K3Ca2MoO6 (C2/m) / r2SCAN+U / ΔE to next VB (same spin) 1.61 eV
Al$_2$NiLi$_3$O$_6$ (P-1) / r2SCAN+U / ΔE to next VB (same spin) 0.94 eV